According to GGA-PBEsol, Ga3ZnMn4Ge4 (Amm2) has an energy of mixing ΔE_mix (reference states: MnGaGe and MnZnGe, both in space group I4/mmm) of -8.943 meV per atom, a VRH Poisson's ratio of 0.268, a longitudinal wave velocity of the polycrystalline aggregate of 5.515 km/s, a polycrystalline shear wave velocity of 3.106 km/s and a Debye temperature (elastic) of 423.1 K. According to r²SCAN, GaZnMn2Ge2 (Cmcm) (remark: doubtful) has an energy of mixing ΔE_mix (reference states: MnGaGe and MnZnGe, both in space group I4/mmm) of 5.064 meV per atom.